DFT results

the reaction CH2C(C)C(CH)CH2* → CH2C(C)C(C)CH2* + H* on Ru(10-15) by RPBE//rev-vdW-DF2 => forward activation barrier from the adsorbed reactant 0.41 eV
decomposition step of surface-bound cyclic CCHCH(O)CHCHCH to cyclic CCCH(O)CHCHCH plus adsorbed H on Mo(110) by rev-vdW-DF2 (remark: this method missed its lab check) => forward activation barrier from the adsorbed reactant 1.11 eV
C2(ads) → 2 C(ads) on Ir(111) by rev-vdW-DF2 (remark: this method missed its lab check) => forward activation barrier from the adsorbed reactant 0.96 eV
loss of one H atom from adsorbed CH3CH2O to the Rh(111) surface, leaving CH3CHO* and H* by rev-vdW-DF2 (remark: this method missed its lab check) => forward activation barrier from the adsorbed reactant 0.58 eV
Si3H8* → SiH3SiH2SiH2* + H* on Si-terminated tetragonal MoSi2(112) with 16.9 preadsorbed Si atoms/nm², surface cell area 1.24 nm² by r2SCAN+rVV10//rev-vdW-DF2 (remark: the same calculation in rev-vdW-DF2 missed its lab check on clean surfaces' barriers; the surface itself rearranges; the layer rearranges into a lower form than its reference; the layer has a lower arrangement that the search missed; counts from the reactant's rearranged layer) => forward activation barrier from the adsorbed reactant 0.54 eV, activation barrier for the back reaction starting from separately adsorbed products 2.06 eV